Calculated properties

We ran HSE06 with r²SCAN's spin-orbit shift on a vertical PbFI/MoSi2N4 heterostructure of monolayers and found that its computed band gap of MoSi2N4 is 2.40 eV and its computed band gap of PbFI is 2.77 eV.

We ran HSE06 with r²SCAN's spin-orbit shift on a vertical MoTeS/PtSTe heterostructure of monolayers and found that its computed band gap of PtSTe is 1.23 eV and its computed band gap of MoTeS is 1.49 eV.

We ran HSE06 with r²SCAN's spin-orbit shift on a vertical HfSe2/HfS2 heterostructure of monolayers and found that its computed band gap of HfS2 is 2.01 eV and its computed band gap of HfSe2 is 1.13 eV.

We ran HSE06 with r²SCAN's spin-orbit shift on a vertical ZrS2/WSeS heterostructure of monolayers and found that its computed band gap of WSeS is 1.90 eV and its computed band gap of ZrS2 is 1.98 eV.

When a vertical BiTeI/WSe2 heterostructure of monolayers is calculated with HSE06 with r²SCAN's spin-orbit shift, the computed band gap of WSe2 is 1.72 eV and the computed band gap of BiTeI is 1.17 eV.

We ran HSE06 with r²SCAN's spin-orbit shift on a vertical WSSe/Mo0.5W0.5S2 heterostructure of monolayers and found that its computed band gap of Mo0.5W0.5S2 is 2.05 eV and its computed band gap of WSSe is 1.90 eV.

We ran HSE06 with r²SCAN's spin-orbit shift on MoTeS on WSSe and found that its computed band gap of WSSe is 1.90 eV and its computed band gap of MoTeS is 1.49 eV.

We ran HSE06 with r²SCAN's spin-orbit shift on a vertical ZrS3/CdI2 heterostructure of monolayers and found that its computed band gap of CdI2 is 3.12 eV and its computed band gap of ZrS3 is 2.01 eV.

When MoSeS on PtSeTe is calculated with HSE06 with r²SCAN's spin-orbit shift, the computed band gap of PtSeTe is 1.13 eV and the computed band gap of MoSeS is 1.94 eV.

When a vertical PbI2/MoSi2N4 heterostructure of monolayers is calculated with HSE06 with r²SCAN's spin-orbit shift, the computed band gap of MoSi2N4 is 2.40 eV and the computed band gap of PbI2 is 2.54 eV.

When a vertical Mo0.5W0.5Se2/MoSSe heterostructure of monolayers is calculated with HSE06 with r²SCAN's spin-orbit shift, the computed band gap of MoSSe is 1.94 eV and the computed band gap of Mo0.5W0.5Se2 is 1.76 eV.

When a vertical MoO3/TeO2 heterostructure of monolayers is calculated with HSE06 with r²SCAN's spin-orbit shift (remark: unreliable, as it has next to no gap), the computed band gap of TeO2 is 3.67 eV and the computed band gap of MoO3 is 3.04 eV.